Simulation summary

Compound	Space group	System	Method	Remark	Result
Co14 Fe1 Ge1	P4/mmm	neutral V(Co) (site 2 of 5), calculated in a cell of 32 atoms	PBEsol+DMFT	-	max. long-lived d moment (PM state) 1.848 μ_B; largest instantaneous d-electron local moment 2.402 μ_B
Co4 Fe1	P-3m1	Ru(Fe), x_Ru = 16.7%	PBEsol+DMFT	-	max. long-lived d moment (PM state) 1.667 μ_B; largest instantaneous d-electron local moment 2.351 μ_B
Ruddlesden-Popper Sr3Mn2O7	-	-	PBEsol+DMFT	not the ground state	max. long-lived d moment (PM state) 2.934 μ_B; largest instantaneous d-electron local moment 3.139 μ_B
TaCrMo4C4	P2/m	-	PBEsol+DMFT	-	max. long-lived d moment (PM state) 0.856 μ_B; largest instantaneous d-electron local moment 2.112 μ_B; ratio of the quasiparticle effective mass to the band mass 1.418
MnRhCoGe	F-43m	Ga substituting for Co, 25% Ga	PBEsol+DMFT	-	max. long-lived d moment (PM state) 3.624 μ_B; largest instantaneous d-electron local moment 3.765 μ_B
Al1 Co5	P-62m	(10-10) facet, slab thickness = 3.7 Å	PBEsol+DMFT	-	max. long-lived d moment (PM state) 1.160 μ_B; largest instantaneous d-electron local moment 1.688 μ_B; ratio of the quasiparticle effective mass to the band mass 3.079
Ba4Fe3PbO12	Im-3m	Ca substituting for Ba, 1 in 8	PBEsol+DMFT	-	max. long-lived d moment (PM state) 3.794 μ_B; largest instantaneous d-electron local moment 3.949 μ_B
Co1 P2 Sr1 V1	I-4m2	Mn(Co), substituted fraction x = 1/5	PBEsol+DMFT	-	max. long-lived d moment (PM state) 2.669 μ_B; largest instantaneous d-electron local moment 3.035 μ_B
Pt3Pd	P63/mmc	(0001) surface, 4.6 Å film	PBEsol+DMFT	-	max. long-lived d moment (PM state) 0.089 μ_B; largest instantaneous d-electron local moment 0.774 μ_B; ratio of the quasiparticle effective mass to the band mass 1.040
Co3 Cr1	P63/mmc	-	PBEsol+DMFT	-	max. long-lived d moment (PM state) 0.266 μ_B; largest instantaneous d-electron local moment 2.056 μ_B
SrB2MnO6	R-3	-	PBEsol+DMFT	-	max. long-lived d moment (PM state) 2.984 μ_B; largest instantaneous d-electron local moment 3.175 μ_B
Al1 Mn1 Ni1 Ru1	F-43m	-	PBEsol+DMFT	-	max. long-lived d moment (PM state) 3.390 μ_B; largest instantaneous d-electron local moment 3.591 μ_B